Computed values

When MgHg2S3 in P3m1 is calculated with r²SCAN, the lowest q = 0 optical phonon frequency ν_opt (minus sign if imaginary) is 22.81 cm^-1.

When Sn2GeSiO8 in Cmmm is calculated with PBE, the lowest q = 0 optical phonon frequency ν_opt (minus sign if imaginary) is 121.7 cm^-1.

When In6AlP4As3 in R3m is calculated with PET-OMat-S (machine-learned potential), the lowest q = 0 optical phonon frequency ν_opt (minus sign if imaginary) is 27.60 cm^-1.

We ran LDA on fluorite-type barium dichloride (+0.5% uniaxial strain along [001]) and found that its lowest q = 0 optical phonon frequency ν_opt (minus sign if imaginary) is 143.6 cm^-1 and its mean electronic dielectric constant ε∞ is 3.128.

When CuAl3 in C2/m (-1.2% uniaxial strain along [100]) is calculated with PBEsol, the lowest q = 0 optical phonon frequency ν_opt (minus sign if imaginary) is 106.3 cm^-1.

When IrCu in P4/mmm is calculated with LDA, the lowest q = 0 optical phonon frequency ν_opt (minus sign if imaginary) is 186.1 cm^-1.

When a two-dimensional crystal of tin ditelluride is calculated with rev-vdW-DF2, the lowest q = 0 optical phonon frequency ν_opt (minus sign if imaginary) is 66.30 cm^-1.

When BaAlSi in P-6m2 is calculated with PBEsol, the lowest q = 0 optical phonon frequency ν_opt (minus sign if imaginary) is 116.9 cm^-1.

When LaB12Si in P4/mmm is calculated with SevenNet-l3i5 (machine-learned potential), the lowest q = 0 optical phonon frequency ν_opt (minus sign if imaginary) is -242.2 cm^-1.

When LiHgP in F-43m (+3% biaxial strain in the (111) plane) is calculated with PET-MAD-S 1.6+D3(BJ) (machine-learned potential), the lowest q = 0 optical phonon frequency ν_opt (minus sign if imaginary) is 123.3 cm^-1.

When Cd5S3Se2 in R3m (+2% biaxial strain in the (0001) plane) is calculated with PET-OMAD-S+D3(BJ) (machine-learned potential), the lowest q = 0 optical phonon frequency ν_opt (minus sign if imaginary) is 23.91 cm^-1.

When Al4TeSeS2 in Pm is calculated with PET-OMat-S (machine-learned potential), the lowest q = 0 optical phonon frequency ν_opt (minus sign if imaginary) is 53.07 cm^-1.

We ran r²SCAN on In2GaP3 in I-4m2 (-3% biaxial strain in the (001) plane) and found that its lowest q = 0 optical phonon frequency ν_opt (minus sign if imaginary) is 64.23 cm^-1.

When actinium(III) chloride in P6_3/m (on the lattice of AcBr3) is calculated with r²SCAN, the lowest q = 0 optical phonon frequency ν_opt (minus sign if imaginary) is 51.80 cm^-1, the mean electronic dielectric constant ε∞ is 2.916, the zero-frequency electronic refractive index (directional average) is 1.708 and the Δn (ne − no) is 0.083.

We ran PBEsol on Ge2Si in C2/m (+1% biaxial strain in the (001) plane) and found that its lowest q = 0 optical phonon frequency ν_opt (minus sign if imaginary) is 83.53 cm^-1.

We ran SevenNet-l3i5 (machine-learned potential) on NbSi5C5Sn in Pm and found that its lowest q = 0 optical phonon frequency ν_opt (minus sign if imaginary) is 57.14 cm^-1.